DFT results

At the r²SCAN+rVV10 level, Ca2EuSbBr3 (P4/mmm) shows a distance to the next valence band of its spin of 0.00 eV.

At the r2SCAN level, IrO3 (R-3c, no. 167) shows a permittivity at 633 nm (ε1) of -0.51 and a permittivity at 633 nm (ε2) of 8.2.

According to r2SCAN, YNi3Ga2 (P6/mmm) has a plasma frequency of 5.28 eV, a rms Fermi velocity of 5.65 ×10⁵ m/s, a resistivity times mean free path of 10.8 ×10⁻¹⁶ Ω m², a lowest plasma frequency of 3.62 eV, a highest plasma frequency of 7.57 eV and a resistivity times mean free path along best axis of 6.00 ×10⁻¹⁶ Ω m².

According to r2SCAN, MnP-type PdSn has an absorption of a small sphere in water (400 to 700 nm) of 15 μm²/μm³ and an absorption of a small sphere in water (700 to 1350 nm) of 4.9 μm²/μm³.